PBEsol+DMFT gives the (100) RuSrPF surface [No. 129] (film thickness 4.0 Å) a largest lasting magnetic moment of any d shell in the paramagnetic regime of 0.174 μ_B and a largest instantaneous d-electron local moment of 1.429 μ_B.

PBEsol+DMFT gives InNb₃ [No. 123] a largest lasting magnetic moment of any d shell in the paramagnetic regime of 0.089 μ_B, a largest instantaneous d-electron local moment of 1.760 μ_B and a QP mass enhancement of 1.106.

PBEsol+DMFT gives the (100) surface of LaCoPO [P4/nmm] (7.8 Å film) a largest lasting magnetic moment of any d shell in the paramagnetic regime of 0.191 μ_B, a largest instantaneous d-electron local moment of 1.393 μ_B and a QP mass enhancement of 1.280.

PBEsol+DMFT gives AlTi₃C [No. 221] a largest lasting magnetic moment of any d shell in the paramagnetic regime of 0.116 μ_B and a largest instantaneous d-electron local moment of 1.608 μ_B.